Calculated properties

* Pd6Zn5Al [Immm]: r2SCAN absorption of a small sphere in water (400 to 700 nm) 27 μm²/μm³, absorption of a small sphere in water (700 to 1350 nm) 4.9 μm²/μm³
* Rh3Ir2Pd [P4/mmm]: r2SCAN absorption of a small sphere in water (400 to 700 nm) 6.9 μm²/μm³, absorption of a small sphere in water (700 to 1350 nm) 1.5 μm²/μm³
* Ta5NbMo6 [Immm]: r2SCAN absorption of a small sphere in water (400 to 700 nm) 13 μm²/μm³, absorption of a small sphere in water (700 to 1350 nm) 4.1 μm²/μm³
* Y2Ga3Sn [Pmm2]: r2SCAN absorption of a small sphere in water (400 to 700 nm) 14 μm²/μm³, absorption of a small sphere in water (700 to 1350 nm) 3.1 μm²/μm³
* La3Au2N [C2/c]: r2SCAN absorption of a small sphere in water (400 to 700 nm) 22 μm²/μm³, absorption of a small sphere in water (700 to 1350 nm) 9.0 μm²/μm³
* Y2PdGe6 [Amm2]: r2SCAN absorption of a small sphere in water (400 to 700 nm) 14 μm²/μm³, absorption of a small sphere in water (700 to 1350 nm) 3.9 μm²/μm³
* YbGa2Al2 [I4/mmm]: r2SCAN absorption of a small sphere in water (400 to 700 nm) 11 μm²/μm³, absorption of a small sphere in water (700 to 1350 nm) 5.6 μm²/μm³
* LaNi3Ga [Imma]: r2SCAN absorption of a small sphere in water (400 to 700 nm) 19 μm²/μm³, absorption of a small sphere in water (700 to 1350 nm) 4.1 μm²/μm³